| Compound | Case | Functional | Remark | Result |
|---|---|---|---|---|
| a-InGaO (In:Ga = 3:1) | O atom (bonded to 2 In and 1 Ga; to 3 In and 1 Ga without the defect; 2.52 Å from the defect) at an O vacancy holding one H (charge -1; as H on metal; the missing O was bonded to 2 In and 1 Ga; nearest metals In at 2.0 Å, In at 2.0 Å, In at 3.4 Å, In at 3.4 Å and In at 3.5 Å) | LAK on r2SCAN geometries | such values missed their lab check; a learned potential made the glass; metals trap two of the electrons, and in HSE06 such forms are almost never as stable as charge +1 | C_Q(¹⁷O) 3.24 MHz |
| a-Si3N4 slab terminated by NH2 (4.3 nm⁻²) and NH (4.3 nm⁻²) | reaction N-H* + TiCl4 → N-TiCl3* + HCl at a full inhibitor layer of acetic acid (bound by AcOH + NH2* → C2H3O2* + NH3; 4.3 per nm²), 10 Pa gas pressure, 1.16 nm² cell | transition-state theory on rev-vdW-DF2//r2SCAN+rVV10 | not checked against measurements; its edge-sharing tetrahedra may be unusually reactive; one patch of a glass that a learned potential made; the slab has a lower form; with estimated vibrations | lg(r_net / s⁻¹) per site, competing pathways excluded, T = 150 °C -5.8; lg(r_net / s⁻¹) per site, competing pathways excluded, T = 250 °C -4.8; lg(r_net / s⁻¹) per site, competing pathways excluded, T = 350 °C -4.1 |
| amorphous Ga-Zn oxide (Ga:Zn = 1:1) | Ga atom (with a share of the trapped electrons; neighbours O at 1.87, 1.90 and 1.94 Å; nearest metal Ga at 2.38 Å; 2.24 Å from the defect) at interstitial H (charge -1; as a hydroxyl; nearest metals Ga at 2.2 Å, Ga at 2.4 Å, Zn at 2.4 Å, Zn at 2.6 Å and Zn at 2.7 Å) | r²SCAN | such values missed their lab check; a learned potential made the glass; metals trap two of the electrons, and in HSE06 such forms are almost never as stable as charge +1; includes a lasting rearrangement of the glass | ⁷¹Ga quadrupolar coupling constant C_Q -19.4 MHz; EFG asymmetry parameter η 0.48 |
| Mo(CO) on O-precovered Mo(110) (8.0 O/nm²) | periodic surface cell of 1.12 square nanometres | RPBE//rev-vdW-DF2 | the same calculation in rev-vdW-DF2 missed its lab check on clean surfaces; the layer rearranges into a higher form than its reference, and a lower one may exist | formation energy referenced to solid Mo and gas-phase CH4, H2O and H2 3.14 eV; ΔΔE_ads vs. clean surface (positive = weaker binding) 1.00 eV |